Calculated properties

formula	space group	system	functional	electron affinity [eV]
monoclinic V₂MgO₂F₈	C2/m	isolated sheet, 3 layers	HSE06+D3(BJ)	5.7